We ran DD-RSH-CAM on Cᵢ in In₃AlAs₄ [P4̄3m, No. 215] (alloy with an ordered atomic arrangement) (remark: a lower state may be missing; this method missed its lab check) and found that its lowest thermodynamically stable charge state is 0.00 e.
We ran r²SCAN with HSE06 band edges on Pd_Zr in polar orthorhombic ZrO₂ and found that its lowest thermodynamically stable charge state is -4 e.
When Asᵢ in Al₇BN₈ [Cm, No. 8] (alloy with an ordered atomic arrangement) is calculated with r²SCAN with HSE06 band edges (remark: a lower state may be missing; a charge may not be stable; a further charge may be stable; the carriers may be the host's own), the lowest thermodynamically stable charge state is -3 e.
We ran HSE06 on Pt on Ti's site in anatase TiO2 [I41/amd] (remark: a further charge may be stable) and found that its lowest thermodynamically stable charge state is -2 e.
We ran HSE06 on Taᵢ in In₄AsP₃ [P4̄3m, No. 215] (alloy with an ordered atomic arrangement) (remark: a lower state may be missing; this method missed its lab check) and found that its lowest thermodynamically stable charge state is 0.00 e.
We ran r²SCAN with HSE06 band edges on Pt_Si in GeSi₃ [P4̄m2, No. 115] (ordered alloy, 4-fold Si-coordinated 1c site, mean host bond length 2.36 Å) (remark: this method missed its lab check) and found that its lowest thermodynamically stable charge state is -1 e.
We ran HSE06 on Siᵢ in GeAsSe [Pnna, No. 52] (remark: a further charge may be stable; a lower state may be missing; the guest may have taken a host atom's site; this method missed its lab check) and found that its lowest thermodynamically stable charge state is 0.00 e.
We ran DD-RSH-CAM on Rh on In's site in zinc-blende InP [F-43m] and found that its lowest thermodynamically stable charge state is -1 e.
We ran DD-RSH-CAM on Ca_Ga in GaAs (remark: a lower state may be missing; this method missed its lab check) and found that its lowest thermodynamically stable charge state is -1 e.
We ran r²SCAN+rVV10 with HSE06 band edges on interstitial Al in 3R-MoS2 [R3m] (remark: a lower state may be missing) and found that its lowest thermodynamically stable charge state is 0.00 e.
We ran HSE06 on Ruᵢ in cubic In₂O₃ (remark: a lower state may be missing; a further charge may be stable; this method missed its lab check) and found that its lowest thermodynamically stable charge state is 0.00 e.
When Ta_Ge in orthorhombic GeSe is calculated with r²SCAN+rVV10 with HSE06 band edges (remark: a charge may not be stable; a further charge may be stable), the lowest thermodynamically stable charge state is -2 e.
When interstitial Ta in diamond cubic Si [Fd-3m] is calculated with DD-RSH-CAM (remark: a lower state may be missing; this method missed its lab check), the lowest thermodynamically stable charge state is -1 e.
When Mgᵢ in cubic CaF₂ is calculated with HSE06 (remark: a lower state may be missing; the guest may have taken a host atom's site; the carriers may be the host's own; a further charge may be stable; this method missed its lab check), the lowest thermodynamically stable charge state is 0.00 e.
When Sb_Cd in wurtzite CdSe is calculated with HSE06 (remark: a further charge may be stable), the lowest thermodynamically stable charge state is 0.00 e.
We ran r²SCAN+rVV10 with HSE06 band edges on interstitial Ta in As2Se3 [C2/m] (remark: a lower state may be missing; a further charge may be stable; this method missed its lab check) and found that its lowest thermodynamically stable charge state is -1 e.
We ran DD-RSH-CAM on Cu_Hf in HfO₂ [Pca2₁, No. 29] (remark: a further charge may be stable; this method missed its lab check) and found that its lowest thermodynamically stable charge state is -3 e.
When Y on Ga's site in α-Ga2O3 [R-3c] is calculated with DD-RSH-CAM, the lowest thermodynamically stable charge state is 0.00 e.
We ran DD-RSH-CAM on Mo_W in WO₃ [P2₁/c, No. 14] (remark: a further charge may be stable) and found that its lowest thermodynamically stable charge state is -2 e.
When Zr_Si in sinoite (Si₂ON₂) is calculated with DD-RSH-CAM (remark: the carriers may be the host's own; a charge may not be stable), the lowest thermodynamically stable charge state is -3 e.
When Hf_Y in rhombohedral YOF is calculated with DD-RSH-CAM (remark: the carriers may be the host's own; a charge may not be stable; this method missed its lab check), the lowest thermodynamically stable charge state is -1 e.
When Mg on Sr's site in cubic SrTiO3 [Pm-3m] is calculated with r²SCAN with HSE06 band edges, the lowest thermodynamically stable charge state is 0.00 e.
We ran r²SCAN with HSE06 band edges on Cl on C's site in C [Fd-3m] (remark: a charge may not be stable) and found that its lowest thermodynamically stable charge state is -2 e.
When Cu_C in 3C-SiC is calculated with HSE06 (remark: a further charge may be stable; a lower state may be missing; this method missed its lab check), the lowest thermodynamically stable charge state is 0.00 e.
We ran DD-RSH-CAM on Ge_Sn in rutile SnO₂ [P4₂/mnm, No. 136] and found that its lowest thermodynamically stable charge state is 0.00 e.
When Au_Ge in zincblende GeSi is calculated with HSE06 (remark: a charge may not be stable), the lowest thermodynamically stable charge state is -2 e.
When Crᵢ in C-type Sc₂O₃ is calculated with HSE06 (remark: a lower state may be missing; a further charge may be stable; this method missed its lab check), the lowest thermodynamically stable charge state is 0.00 e.
We ran HSE06 on N_Sb in GaSb and found that its lowest thermodynamically stable charge state is -1 e.
We ran DD-RSH-CAM on B_Hf in HfZrO₄ [P2₁, No. 4] (alloy with an ordered atomic arrangement) (remark: this method missed its lab check) and found that its lowest thermodynamically stable charge state is -1 e.
When Ru on In's site in InAl7N8 [Cm] (an ordered alloy) is calculated with r²SCAN with HSE06 band edges (remark: a charge may not be stable), the lowest thermodynamically stable charge state is -2 e.
When Ru_Ga in GaP is calculated with DD-RSH-CAM (remark: a charge may not be stable), the lowest thermodynamically stable charge state is -2 e.
We ran r²SCAN with HSE06 band edges on interstitial Ru in YAl3N4 [Cm] (an ordered alloy) (remark: a lower state may be missing; a further charge may be stable) and found that its lowest thermodynamically stable charge state is -2 e.